- 4H-silicon carbide, sulfur–phosphorus defect pair (SC–PSi), 4H polytype, charge +1, Cs symmetry, local vibrational mode: the 3rd highest of 3, mostly of atoms other than the defect's P, in a phonon gap: r²SCAN (remark: its lab check passed, but had no case like this) harmonic wavenumber ν̃ 684 1/cm, harmonic wavenumber for ¹²C → ¹³C isotopic substitution at a site 1.80 Å from the P atom of the defect 668 1/cm
- c-indium oxide, aluminum atom occupying an indium lattice site (AlIn), charge 0, S6 symmetry, local vibrational mode: the only one, in a phonon gap: HSE06 at r2SCAN's lattice (remark: its lab check passed, but had no case like this) harmonic wavenumber ν̃ 275 1/cm
- alpha-germanium, antimony–carbon defect pair (SbGe–CGe), at the measured lattice, charge +1, C3v symmetry, local vibrational mode: the 2nd highest of 2: PBEsol harmonic mode frequency ω (64-site supercell, Brillouin zone sampled at one point) 466 1/cm
- otherwise clean Si(111)-2×2 with adatoms, band of the bend of SiH bonded to four Si (mixed with the bend of GeH bonded to three Si; 2 modes per cell) at the reacting site before the step H* + H* → H2(g) (at an adatom and the nearest rest atom (Si-H and Ge-H)), 1.5 nm² per periodic cell: rev-vdW-DF2 harmonic vibrational frequency (intensity-weighted average) 540 1/cm
- bare Mo(110) surface, band of the wag of CH2 bonded to C and three Mo (one mode per cell) at the reacting site after the step ZnEt2 → ZnEt* + Et*, 1.1 nm² per periodic cell: r2SCAN+rVV10 (remark: such values missed their lab check in r2SCAN+rVV10; the product may have lower forms) band position (harmonic approximation) 1194 1/cm, harmonic frequency with H replaced by D 941 1/cm
- α-quartz SiO2(0001) with 9.7 geminal silanols per nm², band of the O-H stretch of hydrogen-bonded OH bonded to Si (the higher in wavenumber of 2 such; one mode per cell) at the reacting site after the step O-H* + SiMe3(NMe2) → O-SiMe3* + HNMe2, 1.4 nm² cell: r2SCAN+rVV10 (remark: such values missed their lab check in r2SCAN+rVV10; the product may have lower forms) band position (harmonic approximation) 3511 1/cm, harmonic frequency with H replaced by D 2563 1/cm
- bare Cu(111) surface, band of the C-C stretch of CH bonded to two C and Cu (mixed with the bend of CH bonded to two C and Cu; C-C stretch of CH bonded to two C; the higher in wavenumber of 2 such; one mode per cell) at the reacting site after the step RuCp2 → Ru(C5H5)* + C5H5*, 0.9 nm² per periodic cell: r2SCAN+rVV10 (remark: such values missed their lab check in r2SCAN+rVV10; the product may have lower forms) band position (harmonic approximation) 1344 1/cm
- alpha-quartz GeO2 [P3121], Si on Ge's site next to Y on Ge's site, charge -1, C1 symmetry, local vibrational mode: the 2nd highest of 7, in a phonon gap: HSE06 at r2SCAN's lattice (remark: its lab check passed, but had no case like this; the structure may be metastable in r2SCAN) harmonic wavenumber ν̃ 696 1/cm